Formula & Space group & System & Functional & Remark & Result \\
\hline
copper(I) oxide & Pn$\bar{3}$m, cubic & $\mathrm{N_{O}}$–$\mathrm{N_{O}}$ complex, in its lowest form at each charge & DD-r²SCAN & the spin is unsure; the supercell may bias an open shell's anisotropy; not checked against measurements & lowest of the three principal elastic dipole components, charge +1, Fermi level pinned to the VBM (positive = lattice dilation) -3.9 eV; middle of the three eigenvalues of the elastic dipole P, charge state q = +1, Fermi level pinned at the VBM, P > 0 for expansion -2.3 eV; highest elastic dipole principal value for the defect with charge +1, Fermi level at the top of the valence band (expansion positive) -0.1 eV \\
quartz (silicon dioxide) & P3$_2$21, trigonal & $\mathrm{As_{Si}}$–$\mathrm{Zr_{Si}}$ complex, in its lowest form at each charge & r²SCAN & not checked against measurements & lowest of the three principal elastic dipole components, charge +1, Fermi level pinned to the VBM (positive = lattice dilation) -1.9 eV; middle of the three eigenvalues of the elastic dipole P, charge state q = +1, Fermi level pinned at the VBM, P > 0 for expansion 4.8 eV; highest elastic dipole principal value for the defect with charge +1, Fermi level at the top of the valence band (expansion positive) 9.5 eV \\
zinc-blende ZnS & - & $\mathrm{Ag_{Zn}}$–$\mathrm{Al_{Zn}}$ complex, in its lowest form at each charge & DD-r²SCAN & not checked against measurements & lowest of the three principal elastic dipole components, charge +1, Fermi level pinned to the VBM (positive = lattice dilation) 1.2 eV; middle of the three eigenvalues of the elastic dipole P, charge state q = +1, Fermi level pinned at the VBM, P > 0 for expansion 5.7 eV; highest elastic dipole principal value for the defect with charge +1, Fermi level at the top of the valence band (expansion positive) 6.1 eV \\
bixbyite yttria & - & $\mathrm{Ca_{Y}}$ center, in its lowest form at each charge & HSE06 & not checked against measurements & lowest of the three principal elastic dipole components, charge -1, Fermi level pinned to the VBM (positive = lattice dilation) 2.7 eV; middle of the three eigenvalues of the elastic dipole P, charge state q = -1, Fermi level pinned at the VBM, P > 0 for expansion 2.7 eV; highest elastic dipole principal value for the defect with charge -1, Fermi level at the top of the valence band (expansion positive) 3.6 eV \\